fcc Cu (perfect crystal), pulled normal to (320) at 0 K with the lateral lattice held and no shear, in its smallest cell, which allows no slip, tension positive by RPBE → normal stress under 36% tensile strain 16.7 GPa, normal stress under 36.75% tensile strain 16.7 GPa, normal stress under 37.5% tensile strain 16.7 GPa, normal stress under 39% tensile strain 16.7 GPa, normal stress under 42% tensile strain 16.6 GPa, normal stress under 45% tensile strain 16.5 GPa